When an F atom (bonded to Al of the surface; the higher in binding energy of 2 such) of reacted hexafluorobutadiene (split into 3 × F (on Al) and C4F3 (on Al and N)) on bare AlN(10-10) (coverage 1.08 per nm²) is calculated with r2SCAN+rVV10 (remark: other products may be lower), the fluorine–aluminum bond distance to the surface is 1.66 Å and the z − z(top heavy atom of the adsorbate-free surface) is 1.7 Å.